Calculated properties

Formula	Symmetry	Case	Functional	Result
Ag2BaSiSe2S2	C2	hole transport	r²SCAN with spin–orbit coupling	Seebeck coefficient at 600 K and a carrier concentration of 1e+18 cm⁻³ 478 μV K⁻¹; Seebeck coefficient at 600 K and a carrier concentration of 1e+19 cm⁻³ 284 μV K⁻¹; Seebeck coefficient at 600 K and a carrier concentration of 1e+20 cm⁻³ 115 μV K⁻¹
3R-ZrCl2	R3m	-	r²SCAN+rVV10	energy of the nonpolar reference structure relative to the polar phase 144 meV/atom